Calculated properties

MoP (P3m1), neutral P vacancy, under +1.2% of biaxial strain in the (0001) plane, 36-atom cell, P-rich by DFT-PBEsol => energy of formation 3.54 eV
InGaAsSb (Pmm2, orthorhombic), tin atom occupying a gallium lattice site (SnGa), 1 out of 8 by DFT-PBEsol (remark: doubtful) => substitutional energy 0.61 eV
Si2GeSn(11-20) slab (P3m1, trigonal), H-capped slab of thickness 8.1 Å by DFT (LDA) => computed bandgap 1.27 eV
KFeCl3 (potassium iron chloride) (Pnma, orthorhombic), (001) slab, 14.2 Å thick film by DFT-PBEsol (remark: doubtful: the gap is so narrow that the bands may be crossed or inverted) => computed bandgap 0.02 eV
In3AlGa2P3As3 (P31m) by DFT (r2SCAN) => incompressibility 69 GPa
ZrTe5 (Cmcm), sheet, 2 layers by DFT-PBEsol (remark: doubtful: the k-points may have missed a band edge, or a crossing of bands) => E_vac − E_CBM 4.46 eV
B27-TiB, neutral boron-site vacancy (VB), 32-atom host supercell, B-rich regime by DFT (r2SCAN) => energy of formation 3.50 eV
Ga3Al2P5 (R3m) by DFT-PBE => mean atomic volume 20.9 Å^3/atom
Bi2AlRuO6 (bismuth aluminum ruthenium oxide) (R-3, rhombohedral) by DFT-PBEsol => mean atomic volume 11.5 Å^3/atom
intermetallic ThIrGa (P31m, trigonal) by DFT-PBEsol => electronic DOS in a window of about ±0.4 eV centered on the Fermi energy 0.621 states/eV per atom
skippenite (Bi2Se2Te) by r2SCAN+D3(BJ) => a 4.234 Å, unit-cell edge length c 29.79 Å, density ρ 7.578 g/cm^3, mean nearest-neighbour distance 2.942 Å, mean layer spacing 9.931 Å [experiment: a = 4.183, c = 29.137 Å (tetradymite-type), density 7.94 g/cm³ (skippenite, calculated from X-ray cell)]
Sc6NiTe2 (scandium nickel telluride) (P31m, trigonal) by DFT-PBEsol => electronic DOS in a window of about ±0.4 eV centered on the Fermi energy 1.102 states/eV per atom
Zr2TaTiSi8 (zirconium tantalum titanium silicide) (Cm, monoclinic) by revPBE (remark: doubtful: it includes the strain energy of another functional's geometry) => mixing enthalpy with respect to Amm2 ZrTiSi4 and Amm2 ZrTaSi4 -4.422 meV/atom
WMo3S4Te4 (Pm, monoclinic) by DFT-PBE (remark: doubtful: it includes the strain energy of another functional's geometry) => E_f -0.40 eV/atom
NbWS4 (niobium tungsten sulfide) (Pm, monoclinic), nanosheet, thickness of 4 layers by PBE+D3(BJ) => mean nearest-neighbour distance 2.419 Å, height difference Δz between the highest and lowest atoms 20.89 Å, mean layer spacing 5.907 Å
intermetallic AgCoAl (I4mm, tetragonal) by DFT (r2SCAN) => electronic DOS in a window of about ±0.4 eV centered on the Fermi energy 0.504 states/eV per atom